Simulation summary

cubic Cr2AgS4 [Fd-3m, cubic], tetrahedral spin order
functional: DFT (PBEsol)
⟨dNN⟩: 2.367 Å

rhombohedral CdCN2 [R-3m, rhombohedral], -2.4% (0001) biaxial strain, out-of-plane dimension fixed
functional: HSE06 hybrid DFT
⟨dNN⟩: 1.503 Å
shortest N nearest-neighbour distance: 1.222 Å
maximum distance from N to its first-shell neighbors: 1.222 Å

TiRhCoCd [I-4m2], on the lattice of TiRhCoIn
functional: DFT (PBEsol)
⟨dNN⟩: 2.660 Å
mean distance d_avg of the 8 nearest atoms from the Cd site: 2.660 Å

nickeline (NiAs) [P63/mmc], +3% biaxial strain in the (10-10) plane, other dimensions held
functional: r2SCAN meta-GGA
⟨dNN⟩: 2.465 Å
shortest As nearest-neighbour distance: 2.465 Å
maximum distance from As to its first-shell neighbors: 2.478 Å